| Formula | Space group | Case | Functional | Remark | Result |
|---|---|---|---|---|---|
| Ge1 Nb1 Pt2 | Pmma | - | r²SCAN | - | n(Ge 4p) per atom summed over filled states 2.7; E_F-referenced center of mass of the occupied Ge 4p partial DOS -4.04 eV |
| Mn6 Ni1 Pt1 | P4/mmm | - | r²SCAN | - | average volume per atom 14 Å^3/atom |
| As2 Mg2 Zn1 | P3m1 | - | r2SCAN with spin–orbit coupling | - | valence-band Δ_SO 0.28 eV; spin splitting ΔE_VB 4 meV; spin-splitting coefficient α_VB 0.18 eV Å; spin splitting Δ_CB 3 meV |
| Al2 Ni1 Ta6 | P-62m | - | r²SCAN | - | Drude plasma energy ħΩ_p 3.15 eV; rms Fermi velocity ⟨v_F²⟩^(1/2) 3.46 ×10⁵ m/s; ρ_0λ product 18.8 ×10⁻¹⁶ Ω m²; minimum plasma frequency 1.55 eV; ħω_p (max) 5.00 eV; resistivity × MFP along the best axis 7.74 ×10⁻¹⁶ Ω m² |
| Mg2 Pt5 Rh1 | Pbam | - | r²SCAN | - | ε_2^inter(0.5 eV) 54; ε_2^inter(0.75 eV) 42; ε_2^inter(1 eV) 49; ε_2^inter(1.25 eV) 41; ε_2^inter(1.5 eV) 34; ε_2^inter(2 eV) 21 |
| CsLiThS3 | Cmcm | - | r2SCAN+rVV10 | - | Li quadrupolar coupling constant C_Q (absolute value) 0.059 MHz; frequency of the uppermost Li NQR line 0.033 MHz; Th-site V_zz 17.9 ×10²¹ V/m²; electric field gradient asymmetry η at the thorium nucleus 0.95; Th quadrupolar coupling constant C_Q (absolute value) 1348 MHz; frequency of the uppermost Th NQR line 360 MHz |
| C19H20O | Cmc21 | - | r2SCAN+rVV10 | - | average net Bader charge per C atom 0.03 e; average net Bader charge per H atom 0.03 e; average net Bader charge per O atom -1.20 e |
| ZrAg2Zn9 | R-3m | - | r²SCAN | - | elastic constant C11 148 GPa; elastic constant C12 107 GPa; elastic constant C13 59.4 GPa; elastic constant C33 185 GPa; elastic constant C44 36.8 GPa; elastic constant C14 10.4 GPa |
| Cu1 Ge2 Ni1 Y1 | I-4m2 | - | r²SCAN | - | average volume per atom 16 Å^3/atom |
| Ag2 As2 Si1 | I-42d | - | r²SCAN | - | effective mass of conduction electrons within the a–b plane 0.18 mₑ; c-axis electron effective mass 0.61 mₑ |
| In1 Te4 Zr2 | P2/m | - | r2SCAN+rVV10 | - | bulk modulus B 28 GPa |
| Au1 Rh1 Ta6 | Pm-3 | - | r²SCAN | metallic, and in good metals electrons carry most of the heat | ratio of bulk modulus to shear modulus 2.18; longitudinal sound velocity 4.69 km/s; transverse sound velocity 2.51 km/s; mean sound speed 2.80 km/s; Debye temperature θ_D 322 K; minimum lattice contribution to the thermal conductivity 0.81 W/(m K) |
| Pa1 Po3 Rb2 | C2/m | - | r2SCAN+rVV10 | - | magnitude of the Pa spin magnetic moment with spin-orbit coupling 1.04 μ_B |
| Y3IrGa3Si2 | P-62m | - | r²SCAN | - | volume-normalized absorption cross section of a small nanosphere in water (400–700 nm) 9.0 μm²/μm³; volume-normalized absorption cross section of a small nanosphere in water (700–1350 nm) 2.8 μm²/μm³ |
| Mn1 S6 Sn3 | P21/m | - | HSE | - | calculated band-gap energy 1.2 eV |
| Fr1 Mg4 P3 | P4/mmm | - | r2SCAN+rVV10 | - | effective mass of conduction electrons within the a–b plane 0.34 mₑ; c-axis electron effective mass 0.36 mₑ |
| C14H10 | P21 | - | r2SCAN+rVV10 | - | DOS effective mass m_d* of the conduction band 5.7 mₑ; effective conduction band density of states (300 K) 3.4e+20 cm^-3; E_CB2 − E_CB1 0.02 eV; hole effective mass 2.6 mₑ; m_h* (DOS) 2.4 mₑ; effective density of states in the valence band at 300 K 9.2e+19 cm^-3 |
| Ge1 O6 Pt2 | C2/m | - | r2SCAN+rVV10 | - | elastic constant C11 150 GPa; elastic constant C12 73.7 GPa; elastic constant C13 118 GPa; elastic constant C22 360 GPa; elastic constant C23 65.7 GPa; elastic constant C33 156 GPa |
| Ga1 Pd1 Ru2 Sc4 | R-3m | 99Ru Mössbauer spectroscopy | r²SCAN | - | ruthenium isomer shift referenced to metallic ruthenium 0.01 mm/s; Ru quadrupole interaction eQV_zz -0.11 mm/s; Ru-site V_zz -1.37 ×10²¹ V/m²; electric field gradient asymmetry η at the ruthenium nucleus 0.00 |
| Cl6 Hf1 Hg3 Se2 | P-3m1 | - | r2SCAN+rVV10 | - | energy offset between the first and second valence bands 0.00 eV |
| In2 O5 Pb1 | Cmcm | - | r²SCAN | - | minimum In–O interatomic distance 2.09 Å; minimum Pb–O interatomic distance 2.09 Å |
| Ag2 Al1 S4 Sr1 | I222 | - | r²SCAN | - | ε_2^inter(3 eV) 1.0; ε_2^inter(5 eV) 4.5 |
| As4 Cd2 Si1 | Pnma | - | r²SCAN | - | G 22.9 GPa; tensile modulus 59.8 GPa; Poisson's ratio 0.31; calculated density 5.41 g/cm3; bulk modulus under hydrostatic loading 51.2 GPa; universal anisotropy index A^U 0.33 |
| C4H8CuN2O6 | P21/c | - | r2SCAN+rVV10 | - | CBM effective mass 11.00 mₑ |